Calculated properties

formula  symmetry  method  result
orthorhombic CuAg₂BrCl₂  Cmc2₁, no. 36  r2SCAN+rVV10  field gradient Vzz (Br) -20.5 ×10²¹ V/m²; field gradient's asymmetry (Br) 0.50; quadrupole coupling size (Br) 153 MHz; highest NQR line (Br) 79.7 MHz; field gradient Vzz (Cl) 7.88 ×10²¹ V/m²; field gradient's asymmetry (Cl) 0.59
trigonal ZrHg₃O₂F₆  P3̄m1, no. 164  r2SCAN+rVV10  field gradient Vzz (Zr) -0.025 ×10²¹ V/m²; quadrupole coupling size (Zr) 0.108 MHz; highest NQR line (Zr) 0.032 MHz; field gradient Vzz (O) -11.4 ×10²¹ V/m²; field gradient's asymmetry (O) 0.00; quadrupole coupling size (O) 7.08 MHz
monoclinic TaAsO₄  C2/m, no. 12  r2SCAN+rVV10  field gradient Vzz (Ta) -28.2 ×10²¹ V/m²; field gradient's asymmetry (Ta) 0.11; quadrupole coupling size (Ta) 2164 MHz; highest NQR line (Ta) 463 MHz; field gradient Vzz (As) -28.7 ×10²¹ V/m²; field gradient's asymmetry (As) 0.33
monoclinic RhCoTe₄  P2/m, no. 10  r2SCAN+rVV10  field gradient Vzz (Co) 1.95 ×10²¹ V/m²; field gradient's asymmetry (Co) 0.35; quadrupole coupling size (Co) 19.8 MHz; highest NQR line (Co) 4.19 MHz; field gradient Vzz (Rh) 1.47 ×10²¹ V/m²; field gradient's asymmetry (Rh) 0.36
HfNiRhZn  I-4m2  DFT-r2SCAN  field gradient Vzz (Hf) -1.99 ×10²¹ V/m²; field gradient's asymmetry (Hf) 0.00; quadrupole coupling size (Hf) 162 MHz; highest NQR line (Hf) 34.7 MHz; field gradient Vzz (Ni) 0.12 ×10²¹ V/m²; field gradient's asymmetry (Ni) 0.00
tetragonal Sc₂K₂Sb₂S  I4/mmm, no. 139  r2SCAN+rVV10  field gradient Vzz (K) -1.02 ×10²¹ V/m²; field gradient's asymmetry (K) 0.00; quadrupole coupling size (K) 1.49 MHz; highest NQR line (K) 0.745 MHz; field gradient Vzz (Sc) -3.90 ×10²¹ V/m²; field gradient's asymmetry (Sc) 0.85
MnCo5Ge3  P63/mcm  DFT-r2SCAN  field gradient Vzz (Mn) -1.60 ×10²¹ V/m²; field gradient's asymmetry (Mn) 0.00; quadrupole coupling size (Mn) 12.8 MHz; highest NQR line (Mn) 3.83 MHz; field gradient Vzz (Ge) 8.05 ×10²¹ V/m²; field gradient's asymmetry (Ge) 0.25
rutile MoO2  P42/mnm  r2SCAN+U  field gradient Vzz (Mo) 10.7 ×10²¹ V/m²; field gradient's asymmetry (Mo) 0.97; quadrupole coupling size (Mo) 5.67 MHz; highest NQR line (Mo) 1.51 MHz; field gradient Vzz (O) 1.01 ×10²¹ V/m²; field gradient's asymmetry (O) 0.49
triclinic Nb₃Ti₂Hf  P1̄, no. 2  DFT-r2SCAN  field gradient Vzz (Hf) -5.09 ×10²¹ V/m²; field gradient's asymmetry (Hf) 0.73; quadrupole coupling size (Hf) 414 MHz; highest NQR line (Hf) 83.8 MHz
ThIr5  P6/mmm  DFT-r2SCAN  field gradient Vzz (Th) 30.7 ×10²¹ V/m²; field gradient's asymmetry (Th) 0.00; quadrupole coupling size (Th) 2308 MHz; highest NQR line (Th) 692 MHz
monoclinic InPt₃Ba₃  C2/m, no. 12  DFT-r2SCAN  field gradient Vzz (In) 2.52 ×10²¹ V/m²; field gradient's asymmetry (In) 0.61; quadrupole coupling size (In) 47.1 MHz; highest NQR line (In) 7.60 MHz
triclinic AgBSe₂  P1̄, no. 2  r2SCAN+rVV10  field gradient Vzz (B) 2.19 ×10²¹ V/m²; field gradient's asymmetry (B) 0.10; quadrupole coupling size (B) 2.15 MHz; highest NQR line (B) 1.08 MHz